* Rh(CH3C(O)CHC(CH2)O)(acac)2 adsorbed on Si-terminated MnP-type RhSi(011) (axes b < a < c), acac: acetylacetonate: rev-vdW-DF2 shortest interfacial Rh–Si bond, adsorbate Rh to surface Si 2.40 Å, shortest interfacial C–Si bond, adsorbate C to surface Si 1.97 Å, shortest interfacial O–Si bond, adsorbate O to surface Si 1.72 Å, longest C-C bond length in the adsorbate 1.51 Å, r_max(Rh–O), adsorbate-internal bonds 2.07 Å, r_max(C–O), adsorbate-internal bonds 1.35 Å